Computed values

Within DFT (r2SCAN), Zr4IrPt3Ga2Al2 (Imm2) is found to have a mean separation ⟨d⟩ between iridium and its 11 closest neighbors of 2.841 angstrom.